When InAlAs2 (R3m) is calculated with r2SCAN+rVV10, the average electron effective mass is 0.09 m_e.
We ran DFT (r2SCAN) on lithium silver chloride (LiAg5Cl8) (I-4, no. 82) and found that its mean atoms-in-molecules (AIM) charge on Li is 0.91 e, its mean atoms-in-molecules (AIM) charge on Ag is 0.72 e and its mean atoms-in-molecules (AIM) charge on Cl is -0.57 e.
We ran DFT (r2SCAN) on MgPd3Au2 intermetallic (P-62m, no. 189) (remark: metallic, and in good metals electrons carry most of the heat) and found that its Pugh's ratio B/G is 3.37, its compressional wave velocity is 4.01 km s⁻¹, its transverse sound velocity is 1.85 km s⁻¹, its mean sound velocity v_m is 2.08 km s⁻¹, its T_D is 246 K and its minimum lattice contribution to the thermal conductivity is 0.68 W/m-K.
When Ba6NiPdAu2 intermetallic (R3, no. 146) is calculated with DFT (r2SCAN), the mean atoms-in-molecules (AIM) charge on Ba is 1.02 e, the mean atoms-in-molecules (AIM) charge on Ni is -1.53 e, the mean atoms-in-molecules (AIM) charge on Pd is -1.59 e and the mean atoms-in-molecules (AIM) charge on Au is -1.49 e.
When cobalt rhodium germanide (CoRh4Ge2) (R-3m, no. 166) is calculated with DFT (r2SCAN), the atomic volume is 14.2 Å^3/atom.
We ran DFT (r2SCAN) on Ca3AgAl3Sn2 intermetallic (P-62m, no. 189) and found that its ρ × λ (worst axis) is 37.2 ×10⁻¹⁶ Ω m².
When TiVAl6 intermetallic (P4/mmm, no. 123) is calculated with DFT (r2SCAN), the elastic constant C11 is 229 GPa, the elastic constant C12 is 96.4 GPa, the elastic constant C13 is 49.2 GPa, the elastic constant C33 is 262 GPa, the elastic constant C44 is 112 GPa and the elastic constant C66 is 146 GPa.
We ran DFT (r2SCAN) on La2Pd2GeAs (P-6m2, no. 187) and found that its average Bader volume per La atom is 21.9 Å3, its average Bader volume per Pd atom is 22.6 Å3, its average Bader volume per Ge atom is 23.6 Å3 and its average Bader volume per As atom is 24.3 Å3.